1. AgAl3As2Se2 [No. 115], selenium on the aluminum site, 1d site at (0, 0, 0.5): r²SCAN with HSE06 band edges PL FWHM (300 K, hole capture, initial charge -1) 0.27 eV
2. Ag6ZrF12 (0001) surface [No. 148], outermost layer 3 F, subsurface 3 F and 3 Ag: r²SCAN surface energy σ 0.2 J/m^2
3. YScO2S (100) surface [No. 99], outermost layer a half layer of ScOS, subsurface YO, from the bulk band edges: r²SCAN ionization potential 5.7 eV
4. Ca(NH3)2(BH4)2 (calcium borohydride diammoniate) [No. 60], (001) slab, outermost layer H, subsurface H and N, from the bulk band edges: r²SCAN+rVV10 electron affinity χ 0.2 eV
5. full-Heusler Ru2TiGe (111) surface, outermost layer Ru, subsurface Ti: r²SCAN electron work function 4.2 eV
6. cubic potassium hexachlorotellurate(IV), (211) slab, outermost layer a half layer of Cl, subsurface KTeCl (out of K2TeCl2) and 4 Cl, from the bulk band edges: r²SCAN+rVV10 electron affinity χ 3.7 eV
7. Bi3B5O12 [No. 62], substitutional beryllium impurity at the boron site, Wyckoff position 4c at (0.44, 0.25, 0.61), growth conditions giving the defect its lowest formation energy: r²SCAN+rVV10 with HSE06 band edges (remark: further charges may be stable) charge-state 0 formation energy (E_F at the VB maximum) 0.98 eV, charge-state -1 formation energy (E_F at the VB maximum) 2.29 eV
8. GdNHBr [No. 186]: r²SCAN+rVV10 magnetization M 0.0 μ_B/atom
9. alpha-quartz silicon(IV) oxide, substitutional hafnium impurity at the silicon site next to a substitutional sulfur impurity at the oxygen site: HSE06 (remark: some electrons of Hf_Si–S_O(-2) may be the host's own; the host may rearrange around Hf_Si–S_O(-2)) metastable charge-state transition level (-/2-) referenced to the VBM 6.90 eV, metastable charge-state transition level (-/2-) under the CBM 0.88 eV
10. InAl2P3 [No. 9], substitutional magnesium impurity at the aluminum site, Wyckoff site 4a, (x, y, z) = (0.0, 0.25, 0.5), atomic chemical potentials minimizing the defect formation energy: r²SCAN with HSE06 band edges charge-state 0 formation energy (E_F at the VB maximum) 1.65 eV, charge-state -1 formation energy (E_F at the VB maximum) 1.72 eV
11. Sr2CuGaO3S (100) surface [No. 129], outermost layer Sr2CuGaO3S, subsurface Sr2CuGaO3S, from the bulk band edges: r²SCAN ionization potential 3.4 eV
12. CrO(PO4) [No. 85]: r²SCAN+U+rVV10 nearest-neighbour P–O distance 1.53 angstrom, nearest-neighbour Cr–O distance 1.54 angstrom
13. cristobalite-type germanium(IV) oxide [No. 92], excess electron self-trapped as a small polaron: r²SCAN (remark: no self-trapped carrier was found) trapping energy E_trap 0.00 eV
14. delafossite AgRhO2, silver on the rhodium site: r²SCAN with HSE06 band edges unpaired electron count at charge +1 1, unpaired electron count at charge 0 2, unpaired electron count at charge -1 1, unpaired electron count at charge -2 0.00
15. h-BN [P63/mmc], Al on B's site next to B on N's site: HSE06 (remark: shallow levels aren't counted) min. stable charge state -2 e
16. melilite-type Ba2MgGe2O7, substitutional antimony impurity at the germanium site: r²SCAN with HSE06 band edges charge-state transition level (+/0) referenced to the VBM 3.35 eV, donor ionization energy (+/0) 2.17 eV, acceptor ionization energy (0/-) 3.92 eV, charge-state transition level (0/-) under the CBM 1.60 eV
17. C14H12FeN2O6 [No. 15]: r²SCAN+rVV10 layer thickness d (between outermost atomic centres) 10.35 angstrom, interlayer spacing in the crystal 10.76 angstrom, shortest interlayer contact 2.22 angstrom
18. BaAuSF [Cmme], Au on Ba's site: HSE06 (remark: further charges may be stable) charge-state transition level (-/2-) referenced to the VBM 2.18 eV, charge-state transition level (-/2-) under the CBM 0.17 eV
19. Ho6Ni2Sn [Immm], (101) surface, ending in HoNi over 2 Ho: r²SCAN electron work function 3.3 eV
20. ZrMnSi (100) surface [No. 62], outermost layer Zr, subsurface Mn: r²SCAN electron work function 2.9 eV
21. Cd2SnGeP4 (101) surface [No. 82], outermost layer a half layer of P, subsurface Cd, from the bulk band edges: HSE06 ionization potential 5.7 eV
22. YAG (Y3Al5O12) [Ia-3d], Ta on Al's site, site 16a at 0 0 0: r²SCAN with HSE06 band edges unpaired electron count at charge +2 0.00, unpaired electron count at charge +1 1, unpaired electron count at charge -1 1
23. ZnSn2O5 [No. 63], tin on the zinc site: HSE06 (remark: further charges may be stable) charge-state transition level (2+/+) referenced to the VBM 2.65 eV, charge-state transition level (2+/+) under the CBM 0.09 eV, charge-state transition level (+/0) referenced to the VBM 2.72 eV, donor ionization energy (+/0) 0.02 eV
24. B2 ScAg (110) surface, outermost layer ScAg, subsurface ScAg: r²SCAN electron work function 3.7 eV